{"formula": "Cmcm ZrSi(010) on I4/mcm CuAl2(101)", "xc": "r2SCAN+rVV10", "work of separation [J/m²]": 2.61, "shortest distance across [Å]": 2.32, "contact potential [eV]": -0.14}